Calculated properties

At the r2SCAN level, monoclinic LaTaN3 (P2_1/c, #14) shows a density of 8.79 g/cm³, an energy above competing phases of 59 meV/atom and a cohesive energy of 6.62 eV/atom. According to r2SCAN, the (170) orthorhombic LuNiGa2 surface (Cmcm, #63) (treated as non-magnetic) has a work function of 3.5 eV. According to r2SCAN, Zr2V3Si4 (P21/c) has an elongation of the equilibrium shape of 1.02, a flatness of the equilibrium shape of 1.08, a share of the equilibrium shape on its main form of face of 19 %, a mean surface energy of the equilibrium shape of 2.294 J/m², a formation energy of a 5 nm particle of -0.567 eV per atom and a sphericity of the equilibrium shape of 0.96. At the HSE06 level, Sr3(BO3)2 (Pnnm) shows a calculated band gap of 5.3 eV. According to the study of a molecule's splitting in DFT (r2SCAN, on a path from the gas that only a learned potential relaxed), the (10-10) surface of Sc6ZnTe2 (P-62m) (remark: on (10−10)) has a barrier to splitting gaseous H2 in r2SCAN of 0 eV. According to HSEsol, trigonal Al35MoN36 (P3m1, #156) has an energy of formation of -1.5 eV per atom. At the r2SCAN level, the (11-22) hexagonal Zr2MnFe3 surface (P6_3/mmc, #194) shows a surface energy of 2.2 J/m². At the r2SCAN level, Y4AlSe2 (Cmcm) shows a density of 4.85 g/cm³, an energy above competing phases of 34 meV/atom, a cohesive energy of 4.87 eV/atom and a states at Fermi level of 0.65 per eV per atom. According to r2SCAN, tetragonal CuInSnS4 (P4_122, #91) has a volume of 21 Å³ per atom. At the r2SCAN+U+rVV10 level, V6O11 (P-1) shows a bulk modulus of 205 GPa. At the HSE06 level, pyrochlore samarium dititanate (remark: without spin-orbit coupling) shows a least vertical distance from the electrons' band to the next, near its edge, in HSE06, up to 5 eV of 0.00 eV. At the r2SCAN level, rhombohedral Sr3Ga2O6 (R-3c, #167) (remark: with most of the surface rearranged) shows a mean surface energy of the equilibrium shape of 1.05 J/m², a share of the equilibrium shape on its main form of face of 30 %, a flatness of the equilibrium shape of 1.01, an elongation of the equilibrium shape of 1, a sphericity of the equilibrium shape of 0.947 and a formation energy of a 5 nm particle of -2.509 eV per atom. According to band alignment in G0W0 (on r2SCAN's bands), the (110) surface plane of monoclinic Bi2O2(SO4) (C2/c, #15) (atoms: as cut) has an ionisation energy by G0W0 of 6.24 eV and an electron affinity by G0W0 of 1.67 eV. According to r2SCAN+rVV10, Fe3Co (P4/mmm) has a shear modulus of 112 GPa and a Young's modulus of 285 GPa. According to r2SCAN, tin dissolved at low concentration in cubic NbGe (P2_13, #198) has a heat of solution of Sn of 0.71 eV, a heat of solution of Sn at saturation of 0.71 eV and a change of volume by one atom of Sn of 6.2 Å³. At the r2SCAN+rVV10 level, triclinic Hf7N8 (P-1, #2) shows a density of 12.48 g/cm³, an energy above competing phases of -2 meV/atom, a cohesive energy of 7.66 eV/atom and a states at Fermi level of 0.20 per eV per atom.